Relaxed structures from a DFT study of these cases:
- RuO4 adsorbed on Si(100)-(2×1), with one NH2 and one H on each dimer, and every NH2 on the same side of the row
- the reaction Si-H* + RuO4 → Si-(RuO4·H)* on Si(100)-(2×1), with one NH2 and one H on each dimer, and every NH2 on the same side of the row
- the reaction N-H* + RuO4 → N-RuO3(OH)* on Si(100)-(2×1), with one NH2 and one H on each dimer, and every NH2 on the same side of the row

They can include metastable forms and reference structures, such as a clean host or a free molecule. Learned potentials proposed many of the starting structures, and made any amorphous part.

A slab (H28N4O4RuSi56), relaxed in r2SCAN+rVV10 with the first 32 atoms held:
93
Lattice="10.8715 0 0 0 10.8715 0 0 0 27.5" pbc="T T F"
H 0.806 0.806 6.006
H 6.239 0.804 6
H 1.912 1.912 6.006
H 7.35 1.914 6
H 3.524 3.524 6.006
H 8.957 3.522 6
H 4.63 4.63 6.006
H 10.068 4.632 6
H 0.804 6.239 6
H 6.242 6.242 6.006
H 7.348 7.348 6.006
H 1.914 7.35 6
H 3.522 8.957 6
H 8.959 8.959 6.006
H 4.632 10.068 6
H 10.066 10.066 6.006
Si 0 0 6.928
Si 5.436 0 6.928
Si 2.718 2.718 6.928
Si 8.154 2.718 6.928
Si 0 5.436 6.928
Si 5.436 5.436 6.928
Si 2.718 8.154 6.928
Si 8.154 8.154 6.928
Si 4.077 1.359 8.287
Si 9.513 1.359 8.287
Si 1.359 4.077 8.287
Si 6.795 4.077 8.287
Si 4.077 6.795 8.287
Si 9.513 6.795 8.287
Si 1.359 9.513 8.287
Si 6.795 9.513 8.287
Si 8.118 0.03 9.647
Si 10.857 2.741 9.646
Si 2.703 5.439 9.638
Si 8.179 5.414 9.645
Si 0.021 8.132 9.638
Si 5.414 8.184 9.643
Si 2.743 10.852 9.645
Si 5.451 2.698 9.652
Si 1.381 1.373 10.928
Si 4.07 4.067 10.946
Si 6.797 6.805 10.913
Si 9.503 9.514 10.908
Si 1.351 6.765 11.048
Si 6.775 1.36 11.099
Si 9.523 4.078 11.08
Si 4.074 9.516 11.085
Si 0.004 0.007 12.206
Si 5.447 5.444 12.231
Si 8.156 8.159 12.24
Si 2.71 2.721 12.3
Si 2.737 8.086 12.426
Si 8.168 2.716 12.47
Si 0.01 5.435 12.487
Si 5.416 10.869 12.52
Si 1.217 9.448 13.596
Si 9.596 1.268 13.704
Si 6.772 4.187 13.698
Si 4.175 6.727 13.734
Si 9.45 6.88 13.723
Si 6.88 9.447 13.733
Si 4.044 1.485 13.799
Si 1.436 4.039 13.78
H 2.121 10.414 14.333
Si 5.022 3.283 14.944
Si 7.659 5.968 14.938
Si 0.388 2.292 15.012
Si 3.281 4.952 14.998
Si 5.953 7.685 14.986
Si 10.347 8.668 14.954
Si 8.636 10.406 14.98
Si 2.403 1.082 15.474
H 5.456 2.924 16.326
H 8.041 5.565 16.328
H 10.793 8.272 16.324
N 8.114 0.118 16.512
O 2.512 10.604 16.514
N 10.584 2.622 16.582
H 9.727 3.159 16.624
N 5.651 8.203 16.613
N 3.056 5.411 16.658
H 5.174 9.088 16.74
O 2.894 2.037 16.832
H 2.425 6.173 16.867
H 8.761 0.673 17.057
H 7.538 10.402 17.099
H 5.257 7.517 17.245
H 0.346 2.931 17.308
H 2.916 4.65 17.31
Ru 3.153 0.62 18.057
O 4.788 0.275 18.239
O 1.988 0.668 19.261

A slab (H28N4O4RuSi56), relaxed in r2SCAN+rVV10 with the first 32 atoms held:
93
Lattice="10.8715 0 0 0 10.8715 0 0 0 27.5" pbc="T T F"
H 0.806 0.806 6.006
H 6.239 0.804 6
H 1.912 1.912 6.006
H 7.35 1.914 6
H 3.524 3.524 6.006
H 8.957 3.522 6
H 4.63 4.63 6.006
H 10.068 4.632 6
H 0.804 6.239 6
H 6.242 6.242 6.006
H 7.348 7.348 6.006
H 1.914 7.35 6
H 3.522 8.957 6
H 8.959 8.959 6.006
H 4.632 10.068 6
H 10.066 10.066 6.006
Si 0 0 6.928
Si 5.436 0 6.928
Si 2.718 2.718 6.928
Si 8.154 2.718 6.928
Si 0 5.436 6.928
Si 5.436 5.436 6.928
Si 2.718 8.154 6.928
Si 8.154 8.154 6.928
Si 4.077 1.359 8.287
Si 9.513 1.359 8.287
Si 1.359 4.077 8.287
Si 6.795 4.077 8.287
Si 4.077 6.795 8.287
Si 9.513 6.795 8.287
Si 1.359 9.513 8.287
Si 6.795 9.513 8.287
Si 8.134 0.011 9.643
Si 5.452 2.705 9.642
Si 10.852 2.744 9.639
Si 2.703 5.45 9.642
Si 8.175 5.419 9.649
Si 5.426 8.168 9.636
Si 2.744 10.851 9.639
Si 0.005 8.138 9.659
Si 1.356 1.359 10.914
Si 4.092 4.09 10.939
Si 6.756 6.759 10.935
Si 9.474 9.501 10.969
Si 6.808 1.369 11.054
Si 9.529 4.091 11.077
Si 1.373 6.8 11.064
Si 4.089 9.505 11.055
Si 10.868 0.01 12.239
Si 2.725 2.715 12.233
Si 5.359 5.5 12.301
Si 8.097 8.093 12.289
Si 5.435 0.017 12.44
Si 8.167 2.722 12.45
Si 2.74 8.154 12.445
Si 0.037 5.441 12.481
Si 4.011 1.415 13.713
Si 9.658 1.377 13.716
Si 1.467 4.009 13.745
Si 6.729 4.142 13.667
Si 9.47 6.861 13.743
Si 1.32 9.59 13.682
Si 6.968 9.604 13.702
Si 4.032 6.795 13.934
Si 2.227 0.487 14.938
Si 4.992 3.164 14.921
Si 10.422 8.676 14.917
Si 8.801 10.45 14.913
Si 0.573 2.244 14.983
Si 3.291 4.838 14.968
Si 7.826 5.746 14.997
O 3.283 7.84 15.225
N 6.152 8.895 15.237
Si 5.891 7.057 15.35
H 5.207 9.275 15.374
H 6.702 9.274 16.034
H 2.6 0.102 16.333
H 5.379 2.777 16.317
H 8.327 5.192 16.294
H 10.751 8.34 16.335
N 0.277 2.718 16.633
N 8.182 10.596 16.552
N 2.945 5.327 16.661
H 7.676 0.563 16.808
H 10.398 3.371 16.812
O 5.201 6.752 16.778
H 2.008 5.107 16.982
Ru 3.385 7.639 17.102
H 0.273 1.995 17.34
H 3.601 4.91 17.313
H 8.797 10.33 17.309
O 4.219 9.076 17.515
O 1.841 7.455 17.749

A slab (H28N4O4RuSi56), relaxed in r2SCAN+rVV10 with the first 32 atoms held:
93
Lattice="10.8715 0 0 0 10.8715 0 0 0 27.5" pbc="T T F"
H 0.806 0.806 6.006
H 6.239 0.804 6
H 1.912 1.912 6.006
H 7.35 1.914 6
H 3.524 3.524 6.006
H 8.957 3.522 6
H 4.63 4.63 6.006
H 10.068 4.632 6
H 0.804 6.239 6
H 6.242 6.242 6.006
H 7.348 7.348 6.006
H 1.914 7.35 6
H 3.522 8.957 6
H 8.959 8.959 6.006
H 4.632 10.068 6
H 10.066 10.066 6.006
Si 0 0 6.928
Si 5.436 0 6.928
Si 2.718 2.718 6.928
Si 8.154 2.718 6.928
Si 0 5.436 6.928
Si 5.436 5.436 6.928
Si 2.718 8.154 6.928
Si 8.154 8.154 6.928
Si 4.077 1.359 8.287
Si 9.513 1.359 8.287
Si 1.359 4.077 8.287
Si 6.795 4.077 8.287
Si 4.077 6.795 8.287
Si 9.513 6.795 8.287
Si 1.359 9.513 8.287
Si 6.795 9.513 8.287
Si 8.139 0.015 9.642
Si 5.453 2.715 9.627
Si 10.849 2.741 9.643
Si 8.176 5.414 9.641
Si 2.689 5.464 9.649
Si 5.416 8.172 9.642
Si 2.747 10.835 9.64
Si 0.013 8.139 9.666
Si 1.354 1.338 10.901
Si 4.076 4.081 10.919
Si 6.769 6.767 10.92
Si 6.821 1.401 11.032
Si 9.478 9.501 10.97
Si 9.521 4.092 11.079
Si 1.368 6.807 11.102
Si 4.079 9.494 11.084
Si 2.721 2.697 12.203
Si 5.433 5.417 12.262
Si 8.105 8.091 12.283
Si 0.02 10.856 12.252
Si 5.446 0.061 12.389
Si 8.174 2.726 12.473
Si 10.865 5.45 12.493
Si 2.767 8.115 12.528
Si 6.983 9.653 13.622
Si 4.008 1.42 13.696
Si 9.679 1.37 13.721
Si 1.457 3.999 13.674
Si 6.735 4.131 13.725
Si 1.32 9.566 13.731
Si 4.191 6.665 13.802
Si 9.395 6.84 13.786
Si 2.225 0.504 14.931
Si 4.941 3.187 14.925
Si 10.384 8.656 14.934
Si 8.792 10.456 14.906
Si 0.563 2.281 14.97
Si 3.202 4.856 14.969
Si 7.645 5.852 15.039
N 6.033 9.103 15.122
H 5.102 9.524 15.096
Si 5.702 7.338 15.593
H 6.533 9.566 15.915
H 2.639 0.13 16.32
H 5.316 2.779 16.316
H 8.208 5.268 16.291
H 10.717 8.332 16.358
N 0.106 2.881 16.521
O 4.236 7.656 16.457
N 8.101 10.666 16.507
N 2.623 5.033 16.606
H 1.997 5.82 16.742
H 7.753 0.704 16.781
H 0.792 3.485 16.964
H 10.543 2.268 17.195
O 6.412 7.282 17.158
H 3.327 5.089 17.336
H 8.545 10.214 17.293
Ru 4.903 7.723 18.231
O 5.022 9.307 18.766
O 4.34 6.363 19.045

A slab (H28N4O4RuSi56), relaxed in r2SCAN+rVV10 with the first 32 atoms held:
93
Lattice="10.8715 0 0 0 10.8715 0 0 0 27.5" pbc="T T F"
H 0.806 0.806 6.006
H 6.239 0.804 6
H 1.912 1.912 6.006
H 7.35 1.914 6
H 3.524 3.524 6.006
H 8.957 3.522 6
H 4.63 4.63 6.006
H 10.068 4.632 6
H 0.804 6.239 6
H 6.242 6.242 6.006
H 7.348 7.348 6.006
H 1.914 7.35 6
H 3.522 8.957 6
H 8.959 8.959 6.006
H 4.632 10.068 6
H 10.066 10.066 6.006
Si 0 0 6.928
Si 5.436 0 6.928
Si 2.718 2.718 6.928
Si 8.154 2.718 6.928
Si 0 5.436 6.928
Si 5.436 5.436 6.928
Si 2.718 8.154 6.928
Si 8.154 8.154 6.928
Si 4.077 1.359 8.287
Si 9.513 1.359 8.287
Si 1.359 4.077 8.287
Si 6.795 4.077 8.287
Si 4.077 6.795 8.287
Si 9.513 6.795 8.287
Si 1.359 9.513 8.287
Si 6.795 9.513 8.287
Si 8.127 0.018 9.638
Si 10.87 2.731 9.642
Si 2.672 5.481 9.648
Si 10.84 8.163 9.611
Si 5.436 2.737 9.652
Si 8.201 5.407 9.651
Si 5.418 8.153 9.651
Si 2.769 10.826 9.655
Si 1.413 1.375 10.914
Si 6.813 6.777 10.934
Si 6.777 1.358 11.033
Si 4.057 4.13 10.962
Si 1.256 6.817 11.009
Si 9.5 9.523 10.952
Si 9.556 4.072 11.091
Si 4.073 9.443 11.113
Si 0.075 10.87 12.217
Si 2.73 2.75 12.275
Si 5.548 5.355 12.288
Si 8.121 8.156 12.278
Si 8.244 2.613 12.405
Si 5.43 10.868 12.426
Si 0.015 5.461 12.515
Si 2.587 8.11 12.455
O 3.082 6.88 13.404
Si 3.997 1.378 13.687
Si 9.769 1.35 13.668
Si 6.804 3.921 13.67
Si 9.326 6.804 13.749
Si 1.116 9.423 13.727
Si 7.023 9.683 13.693
Si 1.556 4.127 13.781
Si 5.369 6.534 14.295
Si 5.072 2.988 14.945
Si 7.573 5.744 14.887
Ru 3.813 8.03 14.93
Si 0.557 2.378 14.972
Si 10.196 8.586 14.963
Si 8.805 10.553 14.952
O 1.831 10.135 15.052
Si 2.367 0.808 15.275
Si 3.29 4.556 15.369
O 4.223 5.953 15.432
Si 5.839 8.919 15.519
O 4.45 9.715 15.825
H 5.587 2.451 16.246
H 7.852 5.526 16.344
H 10.696 8.245 16.331
N 8.443 0.288 16.541
N 10.832 2.908 16.54
H 10.173 3.678 16.519
H 8.059 1.225 16.563
H 2.845 0.959 16.673
N 2.566 4.467 16.906
H 7.545 8.021 16.92
H 1.699 3.953 17.044
N 6.712 8.592 16.967
H 10.44 2.168 17.113
H 7.876 10.55 17.123
H 3.129 4.504 17.743
H 6.16 8.334 17.776

A slab (H28N4O4RuSi56), relaxed in r2SCAN+rVV10 with the first 32 atoms held:
93
Lattice="10.8715 0 0 0 10.8715 0 0 0 27.5" pbc="T T F"
H 0.806 0.806 6.006
H 6.239 0.804 6
H 1.912 1.912 6.006
H 7.35 1.914 6
H 3.524 3.524 6.006
H 8.957 3.522 6
H 4.63 4.63 6.006
H 10.068 4.632 6
H 0.804 6.239 6
H 6.242 6.242 6.006
H 7.348 7.348 6.006
H 1.914 7.35 6
H 3.522 8.957 6
H 8.959 8.959 6.006
H 4.632 10.068 6
H 10.066 10.066 6.006
Si 0 0 6.928
Si 5.436 0 6.928
Si 2.718 2.718 6.928
Si 8.154 2.718 6.928
Si 0 5.436 6.928
Si 5.436 5.436 6.928
Si 2.718 8.154 6.928
Si 8.154 8.154 6.928
Si 4.077 1.359 8.287
Si 9.513 1.359 8.287
Si 1.359 4.077 8.287
Si 6.795 4.077 8.287
Si 4.077 6.795 8.287
Si 9.513 6.795 8.287
Si 1.359 9.513 8.287
Si 6.795 9.513 8.287
Si 8.12 0.029 9.645
Si 10.858 2.742 9.647
Si 2.702 5.44 9.637
Si 8.18 5.414 9.645
Si 0.02 8.131 9.638
Si 5.413 8.184 9.643
Si 2.743 10.852 9.645
Si 5.449 2.698 9.652
Si 1.381 1.373 10.929
Si 4.068 4.07 10.947
Si 6.797 6.805 10.912
Si 9.504 9.513 10.909
Si 1.351 6.765 11.048
Si 6.778 1.358 11.094
Si 9.525 4.081 11.082
Si 4.073 9.515 11.087
Si 0.005 0.006 12.207
Si 5.447 5.445 12.231
Si 8.153 8.161 12.24
Si 2.71 2.721 12.301
Si 2.733 8.083 12.429
Si 8.169 2.714 12.465
Si 0.01 5.442 12.493
Si 5.423 10.866 12.513
Si 1.221 9.454 13.602
Si 9.599 1.272 13.701
Si 6.781 4.19 13.69
Si 4.178 6.729 13.735
Si 9.44 6.88 13.728
Si 6.883 9.449 13.737
Si 4.05 1.479 13.786
Si 1.44 4.045 13.786
H 2.132 10.397 14.351
Si 5.031 3.279 14.928
Si 7.656 5.963 14.945
Si 0.374 2.319 15.007
Si 3.292 4.951 15.002
Si 5.955 7.685 14.987
Si 10.351 8.663 14.962
Si 8.665 10.398 14.983
Si 2.404 1.108 15.462
H 5.485 2.915 16.305
H 8.033 5.565 16.334
H 10.788 8.28 16.339
N 10.496 2.827 16.482
O 2.573 10.645 16.516
N 8.345 0.066 16.609
N 5.647 8.184 16.614
H 7.62 0.768 16.704
N 3.074 5.402 16.665
O 2.942 2.085 16.79
H 5.346 9.135 16.787
H 9.918 2.134 16.943
H 2.441 6.159 16.885
H 0.175 3.335 17.16
H 5.152 7.542 17.218
H 2.949 4.636 17.315
H 8.157 10.209 17.288
O 4.997 0.363 17.994
Ru 3.34 0.679 17.986
O 2.309 0.713 19.304

A slab (H28N4O4RuSi56), relaxed in r2SCAN+rVV10 with the first 32 atoms held:
93
Lattice="10.8715 0 0 0 10.8715 0 0 0 27.5" pbc="T T F"
H 0.806 0.806 6.006
H 6.239 0.804 6
H 1.912 1.912 6.006
H 7.35 1.914 6
H 3.524 3.524 6.006
H 8.957 3.522 6
H 4.63 4.63 6.006
H 10.068 4.632 6
H 0.804 6.239 6
H 6.242 6.242 6.006
H 7.348 7.348 6.006
H 1.914 7.35 6
H 3.522 8.957 6
H 8.959 8.959 6.006
H 4.632 10.068 6
H 10.066 10.066 6.006
Si 0 0 6.928
Si 5.436 0 6.928
Si 2.718 2.718 6.928
Si 8.154 2.718 6.928
Si 0 5.436 6.928
Si 5.436 5.436 6.928
Si 2.718 8.154 6.928
Si 8.154 8.154 6.928
Si 4.077 1.359 8.287
Si 9.513 1.359 8.287
Si 1.359 4.077 8.287
Si 6.795 4.077 8.287
Si 4.077 6.795 8.287
Si 9.513 6.795 8.287
Si 1.359 9.513 8.287
Si 6.795 9.513 8.287
Si 8.131 0.022 9.641
Si 5.457 2.694 9.643
Si 10.846 2.744 9.643
Si 8.18 5.408 9.644
Si 2.697 5.458 9.64
Si 0.024 8.136 9.643
Si 5.415 8.175 9.645
Si 2.736 10.852 9.651
Si 1.349 1.368 10.926
Si 4.073 4.074 10.918
Si 6.799 6.789 10.916
Si 9.518 9.522 10.919
Si 6.801 1.362 11.078
Si 9.512 4.072 11.089
Si 1.356 6.79 11.074
Si 4.078 9.512 11.084
Si 2.7 2.735 12.244
Si 5.45 5.415 12.231
Si 8.178 8.138 12.224
Si 10.847 0.03 12.253
Si 5.449 0.004 12.476
Si 8.162 2.703 12.493
Si 0.011 5.428 12.481
Si 2.715 8.139 12.474
Si 3.993 1.45 13.711
Si 6.726 4.133 13.727
Si 4.168 6.694 13.717
Si 9.458 6.859 13.722
Si 6.898 9.42 13.703
Si 1.268 9.604 13.705
Si 9.568 1.288 13.788
Si 1.438 4.025 13.757
H 3.609 9.891 14.409
Si 4.931 3.215 14.947
Si 7.674 5.918 14.941
Si 5.967 7.631 14.931
Si 10.384 8.649 14.941
Si 2.173 0.553 14.993
Si 0.488 2.261 15.008
Si 3.251 4.946 14.998
O 4.216 9.365 14.972
Si 8.648 10.317 14.995
H 5.313 2.82 16.338
H 8.061 5.534 16.337
H 10.775 8.271 16.334
O 2.594 0.11 16.527
N 3.024 5.478 16.631
N 8.102 10.471 16.639
N 0.281 2.649 16.684
N 5.589 8.07 16.685
H 7.228 0.079 16.823
H 2.649 6.405 16.796
Ru 4.001 9.622 16.806
H 10.38 3.217 16.998
H 6.425 8.443 17.137
H 5.277 7.251 17.207
H 2.616 4.819 17.282
H 0.529 1.95 17.37
O 5.153 10.695 17.428
H 8.781 10.706 17.35
O 2.974 8.452 17.473

A slab (H28N4O4RuSi56), relaxed in r2SCAN+rVV10 with the first 32 atoms held:
93
Lattice="10.8715 0 0 0 10.8715 0 0 0 27.5" pbc="T T F"
H 0.806 0.806 6.006
H 6.239 0.804 6
H 1.912 1.912 6.006
H 7.35 1.914 6
H 3.524 3.524 6.006
H 8.957 3.522 6
H 4.63 4.63 6.006
H 10.068 4.632 6
H 0.804 6.239 6
H 6.242 6.242 6.006
H 7.348 7.348 6.006
H 1.914 7.35 6
H 3.522 8.957 6
H 8.959 8.959 6.006
H 4.632 10.068 6
H 10.066 10.066 6.006
Si 0 0 6.928
Si 5.436 0 6.928
Si 2.718 2.718 6.928
Si 8.154 2.718 6.928
Si 0 5.436 6.928
Si 5.436 5.436 6.928
Si 2.718 8.154 6.928
Si 8.154 8.154 6.928
Si 4.077 1.359 8.287
Si 9.513 1.359 8.287
Si 1.359 4.077 8.287
Si 6.795 4.077 8.287
Si 4.077 6.795 8.287
Si 9.513 6.795 8.287
Si 1.359 9.513 8.287
Si 6.795 9.513 8.287
Si 8.14 0.017 9.638
Si 5.447 2.703 9.647
Si 10.847 2.745 9.646
Si 2.705 5.441 9.642
Si 8.169 5.419 9.645
Si 0.026 8.139 9.64
Si 5.411 8.179 9.649
Si 2.742 10.847 9.649
Si 1.362 1.365 10.921
Si 6.787 6.796 10.93
Si 9.526 9.522 10.929
Si 4.07 4.07 10.958
Si 1.377 6.795 11.046
Si 6.786 1.346 11.051
Si 9.507 4.084 11.078
Si 4.073 9.509 11.094
Si 8.161 8.159 12.233
Si 0.013 0.022 12.254
Si 2.702 2.697 12.283
Si 5.418 5.455 12.272
Si 8.123 2.71 12.442
Si 0.01 5.469 12.443
Si 2.727 8.114 12.48
Si 5.454 10.868 12.479
Si 9.535 1.295 13.698
Si 1.441 4.082 13.706
Si 6.715 4.13 13.71
Si 9.454 6.872 13.71
Si 6.887 9.441 13.728
Si 1.273 9.539 13.692
Si 4.03 1.418 13.753
Si 4.173 6.75 13.809
Si 0.269 2.473 14.923
Si 7.691 5.889 14.904
H 1.376 1.389 14.964
Si 4.931 3.23 14.962
Si 3.223 4.945 15.019
Si 6.053 7.641 15.006
Si 10.353 8.66 14.955
Si 8.664 10.387 14.981
Si 2.69 10.828 15.037
O 3.83 9.677 15.63
H 8.068 5.517 16.302
H 10.734 8.28 16.348
H 5.323 2.865 16.362
N 10.627 2.995 16.465
N 8.363 0.048 16.61
O 2.181 0.14 16.654
H 7.703 0.808 16.723
N 2.746 5.251 16.66
N 6.109 8.034 16.686
H 2.41 6.174 16.912
H 0.35 3.627 16.984
H 5.757 8.904 17.05
H 10.146 2.342 17.068
H 8.144 10.195 17.283
H 3.333 4.89 17.397
H 6.149 7.315 17.391
Ru 3.267 9.663 17.427
O 2.408 8.241 17.722
O 4.479 10.32 18.397

A slab (H28N4Si56), relaxed in r2SCAN+rVV10 with the first 32 atoms held:
88
Lattice="10.8715 0 0 0 10.8715 0 0 0 27.5" pbc="T T F"
H 0.806 0.806 6.005
H 6.239 0.804 6
H 1.912 1.912 6.005
H 7.35 1.914 6
H 3.524 3.524 6.005
H 8.957 3.522 6
H 4.63 4.63 6.005
H 10.068 4.632 6
H 0.804 6.239 6
H 6.242 6.242 6.005
H 7.348 7.348 6.005
H 1.914 7.35 6
H 3.522 8.957 6
H 8.959 8.959 6.005
H 4.632 10.068 6
H 10.066 10.066 6.005
Si 0 0 6.928
Si 5.436 0 6.928
Si 2.718 2.718 6.928
Si 8.154 2.718 6.928
Si 0 5.436 6.928
Si 5.436 5.436 6.928
Si 2.718 8.154 6.928
Si 8.154 8.154 6.928
Si 4.077 1.359 8.287
Si 9.513 1.359 8.287
Si 1.359 4.077 8.287
Si 6.795 4.077 8.287
Si 4.077 6.795 8.287
Si 9.513 6.795 8.287
Si 1.359 9.513 8.287
Si 6.795 9.513 8.287
Si 8.131 0.023 9.643
Si 5.454 2.697 9.644
Si 10.849 2.742 9.644
Si 8.178 5.414 9.643
Si 2.694 5.458 9.645
Si 0.022 8.128 9.642
Si 5.413 8.177 9.644
Si 2.742 10.851 9.643
Si 1.363 1.363 10.921
Si 4.072 4.076 10.924
Si 6.796 6.795 10.919
Si 9.511 9.508 10.915
Si 6.792 1.36 11.078
Si 9.517 4.082 11.083
Si 1.356 6.792 11.083
Si 4.076 9.512 11.081
Si 5.441 5.43 12.234
Si 8.156 8.151 12.24
Si 0.012 10.857 12.225
Si 2.714 2.721 12.253
Si 8.157 2.717 12.471
Si 0.007 5.433 12.494
Si 2.722 8.145 12.477
Si 5.442 10.866 12.478
Si 9.597 1.281 13.693
Si 4.006 1.422 13.724
Si 6.735 4.152 13.725
Si 4.167 6.728 13.718
Si 9.438 6.866 13.732
Si 6.881 9.448 13.729
Si 1.294 9.581 13.725
Si 1.441 4.013 13.76
Si 2.201 0.516 14.932
Si 4.941 3.215 14.929
Si 7.641 5.948 14.949
Si 10.363 8.666 14.939
Si 0.469 2.227 14.958
Si 3.262 4.946 14.973
Si 5.947 7.673 14.967
Si 8.675 10.395 14.961
H 2.582 0.132 16.33
H 5.31 2.845 16.335
H 8.012 5.571 16.348
H 10.74 8.293 16.341
N 10.723 2.688 16.51
N 8.379 0.067 16.597
N 3.031 5.425 16.638
N 5.607 8.171 16.603
H 7.791 0.887 16.68
H 5.141 9.064 16.704
H 2.332 6.129 16.836
H 10.202 1.983 17.018
H 0.428 3.23 17.136
H 5.125 7.485 17.172
H 8.04 10.231 17.238
H 2.993 4.698 17.337

A slab (H28N4O4RuSi56), relaxed in r2SCAN+rVV10 with the first 32 atoms held:
93
Lattice="10.8715 0 0 0 10.8715 0 0 0 27.5" pbc="T T F"
H 0.806 0.806 6.005
H 6.239 0.804 6
H 1.912 1.912 6.005
H 7.35 1.914 6
H 3.524 3.524 6.005
H 8.957 3.522 6
H 4.63 4.63 6.005
H 10.068 4.632 6
H 0.804 6.239 6
H 6.242 6.242 6.005
H 7.348 7.348 6.005
H 1.914 7.35 6
H 3.522 8.957 6
H 8.959 8.959 6.005
H 4.632 10.068 6
H 10.066 10.066 6.005
Si 0 0 6.928
Si 5.436 0 6.928
Si 2.718 2.718 6.928
Si 8.154 2.718 6.928
Si 0 5.436 6.928
Si 5.436 5.436 6.928
Si 2.718 8.154 6.928
Si 8.154 8.154 6.928
Si 4.077 1.359 8.287
Si 9.513 1.359 8.287
Si 1.359 4.077 8.287
Si 6.795 4.077 8.287
Si 4.077 6.795 8.287
Si 9.513 6.795 8.287
Si 1.359 9.513 8.287
Si 6.795 9.513 8.287
Si 8.129 0.024 9.64
Si 5.447 2.703 9.646
Si 10.856 2.739 9.643
Si 8.174 5.416 9.641
Si 2.695 5.459 9.648
Si 0.025 8.126 9.64
Si 5.415 8.17 9.647
Si 2.743 10.854 9.643
Si 1.374 1.369 10.931
Si 4.069 4.081 10.938
Si 6.79 6.781 10.936
Si 9.512 9.507 10.907
Si 6.787 1.362 11.068
Si 9.517 4.081 11.067
Si 1.357 6.794 11.087
Si 4.08 9.516 11.074
Si 8.155 8.155 12.234
Si 0.01 10.861 12.216
Si 2.714 2.735 12.281
Si 5.431 5.422 12.274
Si 8.152 2.723 12.448
Si 5.434 0.005 12.475
Si -0.001 5.425 12.484
Si 2.729 8.156 12.472
Si 9.587 1.29 13.68
Si 4.155 6.748 13.741
Si 9.432 6.857 13.715
Si 6.858 9.438 13.723
Si 1.3 9.591 13.712
Si 4.013 1.42 13.751
Si 1.405 4.012 13.778
Si 6.756 4.122 13.765
Si 2.206 0.508 14.95
Si 10.387 8.641 14.915
Si 8.694 10.347 14.878
Si 0.463 2.178 14.975
Si 4.864 3.285 14.968
Si 3.191 4.999 14.989
Si 7.645 5.945 14.952
Si 5.957 7.672 14.991
O 7.778 2.485 15.614
O 5.656 0.269 15.874
H 8.046 5.589 16.348
H 10.735 8.298 16.332
H 2.555 0.118 16.351
Ru 6.671 1.503 16.498
O 5.279 2.887 16.508
N 8.243 0.015 16.558
N 10.716 2.365 16.599
N 5.69 8.217 16.618
H 9.844 2.879 16.665
N 2.983 5.422 16.663
H 5.297 9.148 16.697
H 2.225 6.029 16.939
H 9.042 0.446 17.028
H 7.908 10.116 17.135
H 5.209 7.578 17.238
H 0.484 2.68 17.317
H 3.13 4.697 17.351
O 6.705 1.695 18.365
H 6.039 2.373 18.566

A slab (H28N4Si56), relaxed in r2SCAN+rVV10 with the first 32 atoms held:
88
Lattice="10.8715 0 0 0 10.8715 0 0 0 27.5" pbc="T T F"
H 0.806 0.806 6.005
H 6.239 0.804 6
H 1.912 1.912 6.005
H 7.35 1.914 6
H 3.524 3.524 6.005
H 8.957 3.522 6
H 4.63 4.63 6.005
H 10.068 4.632 6
H 0.804 6.239 6
H 6.242 6.242 6.005
H 7.348 7.348 6.005
H 1.914 7.35 6
H 3.522 8.957 6
H 8.959 8.959 6.005
H 4.632 10.068 6
H 10.066 10.066 6.005
Si 0 0 6.928
Si 5.436 0 6.928
Si 2.718 2.718 6.928
Si 8.154 2.718 6.928
Si 0 5.436 6.928
Si 5.436 5.436 6.928
Si 2.718 8.154 6.928
Si 8.154 8.154 6.928
Si 4.077 1.359 8.287
Si 9.513 1.359 8.287
Si 1.359 4.077 8.287
Si 6.795 4.077 8.287
Si 4.077 6.795 8.287
Si 9.513 6.795 8.287
Si 1.359 9.513 8.287
Si 6.795 9.513 8.287
Si 8.131 0.023 9.644
Si 5.46 2.696 9.642
Si 10.848 2.74 9.645
Si 8.177 5.41 9.642
Si 2.696 5.459 9.643
Si 0.022 8.134 9.643
Si 5.412 8.177 9.644
Si 2.737 10.85 9.644
Si 1.355 1.358 10.924
Si 4.079 4.077 10.918
Si 6.795 6.792 10.915
Si 9.515 9.518 10.922
Si 6.797 1.361 11.082
Si 9.509 4.073 11.083
Si 1.358 6.797 11.078
Si 4.074 9.515 11.081
Si 2.725 2.713 12.234
Si 5.444 5.429 12.236
Si 8.162 8.145 12.23
Si 10.866 0.005 12.252
Si 5.438 0 12.476
Si 8.162 2.705 12.49
Si 0.006 5.429 12.473
Si 2.719 8.152 12.48
Si 4.01 1.431 13.728
Si 1.448 4.01 13.715
Si 6.728 4.144 13.726
Si 4.16 6.723 13.718
Si 9.442 6.854 13.72
Si 6.87 9.431 13.707
Si 1.289 9.586 13.73
Si 9.59 1.285 13.763
Si 2.217 0.505 14.944
Si 4.925 3.232 14.94
Si 7.637 5.951 14.929
Si 10.364 8.651 14.933
Si 0.534 2.235 14.968
Si 3.228 4.956 14.964
Si 5.921 7.676 14.959
Si 8.64 10.34 14.967
H 2.585 0.137 16.348
H 5.302 2.853 16.341
H 8.023 5.573 16.328
H 10.736 8.278 16.339
N 5.406 8.224 16.519
N 0.293 2.759 16.619
N 2.904 5.481 16.596
N 8.112 10.577 16.62
H 2.422 6.367 16.683
H 7.406 0.414 16.773
H 10.511 3.519 16.762
H 6.076 8.772 17.044
H 4.941 7.552 17.116
H 2.446 4.799 17.19
H 0.127 2.045 17.315
H 8.83 10.667 17.325
